We ran r²SCAN+SOC on the (010) surface of monoclinic zirconium molybdenum germanide (Zr2Mo3Ge4) in P21/c (10.2 Å slab) and found that its density of states within about 0.2 eV of the Fermi energy is 0.572 states/eV per atom.
We ran r²SCAN+SOC on the (110) surface of tetragonal Mg3Pd2In intermetallic in P4/mmm (8.7 Å slab) and found that its density of states within about 0.2 eV of the Fermi energy is 0.430 states/eV per atom.